Q: What does HSEsol give for the lutetium tantalum oxide LuTa3O9 (P21/m)?
A: The computed lowest direct bandgap is 4.27 eV, the bandgap calculated with spin–orbit coupling (SOC) is 4.08 eV, the volumetric mass density is 9.77 g cm⁻³ and the energy above the convex hull of competing phases is -3 meV per atom.

Q: What does r²SCAN give for the (20-1) surface of ThTa2O7 (C2/m)?
A: The E_vac − E_VBM is 7.4 eV.

Task: estimate the r2SCAN+rVV10 result for the (110) facet of In2TeSe4 (I4/m).
Answer: E_vac − E_VBM 5.6 eV

Q: What does r2SCAN+rVV10 give for neutral V_{Se} in potassium platinum tin selenide K2Pt3SnSe6 (R-3m)?
A: The vacancy-induced Δμ_tot is 0.00 μB.

Q: What does r²SCAN give for Zr4BC3 (Pm-3m)?
A: The volume per atom is 13 Å^3/atom.

Task: estimate the r²SCAN result for SmRhZn intermetallic (Pnma).
Answer: volume per atom 19 Å^3/atom

Q: What does r2SCAN+rVV10 give for the (110) surface of USbAs (P4/nmm)?
A: The work function φ is 4.3 eV.

Q: What does r2SCAN0 give for Sr16MoSi7O32 (P1) (remark: the magnetic order is undecided)?
A: The magnetic moment per atom is 0.0 Bohr magnetons per atom.

Q: What does r2SCAN+U give for the calcium iron rhenium oxide Ca3Fe2Re2O12 (P1)?
A: The magnetic moment per atom is 0.0 Bohr magnetons per atom.

Q: What does r²SCAN give for the (102) facet of titanium vanadium carbide TiV3C (Pnma)?
A: The work function φ is 4.0 eV.

Task: estimate the r2SCAN+rVV10 result for the (210) facet of Ba2Ge2Se5 (Pnma).
Answer: surface energy σ 0.4 J m-2

Q: What does r²SCAN give for the (20-23) surface of ThHg2 (P63/mmc)?
A: The surface energy σ is 1.1 J m-2.

Q: What does HSE06, as a correction to r2SCAN+rVV10 give for the (100) surface of SnNb2O6 (C2/c)?
A: The IP (HSE06) is 5.47 eV and the E_vac − E_CBM (HSE06, most stable face) is 3.02 eV.

Task: estimate the r²SCAN result for the (010) facet of marcasite-type NiSe2 (remark: on (010), C next to Ni, H to Ni and Se).
Answer: r2SCAN energy of CH4 fragments coadsorbed on neighboring sites 1.51 eV

Q: What does HSE give for Sr3Fe2O5 (Immm)?
A: The enthalpy of formation is -2.3 eV per atom.

Task: estimate the r2SCAN, against HSE06's band edges result for interstitial S in Mg2GeSiN4 (Pmn21).
Answer: EC − ED 3.13 eV and deepest defect energy level (above the VBM or below the CBM, whichever is closer) 0.83 eV

Q: What does the study of adsorption in HSE06 (starting from r2SCAN's structures) give for the (001) surface of ZnNi9O10 (P-1)?
A: The E_ads of OH (HSE06) is -0.419 eV.

Q: What does r2SCANh give for Be8SnGe7As4P12 (P1)?
A: The enthalpy of formation is -0.3 eV per atom.

Task: estimate the r²SCAN result for Ca3Ga2Ge4O14 (C2).
Answer: magnetic moment per atom 0.0 Bohr magnetons per atom

Q: What does r²SCAN give for the (20-1) facet of Ti3GeO8 (P2/m)?
A: The surface energy σ is 0.8 J m-2.

Q: What does r²SCAN give for schafarzikite-type NiSb2O4?
A: The enthalpy of formation is -1.4 eV per atom.

Q: What does r²SCAN give for VPd6Au (P4/mmm)?
A: The maximum local magnetic moment is 1.30 μB, the μ0M is 0.00 T, the abs(P(EF)) is 0.00 % and the energy by which FM order is favored over the best competing order is -37 meV per magnetic atom.

Q: What does r²SCAN give for BiZn2VO6 (P-1)?
A: The enthalpy of formation is -1.9 eV per atom.

Task: estimate the r2SCAN+rVV10 result for Pd2Sb3Se (P-3m1).
Answer: volume per atom 22 Å^3/atom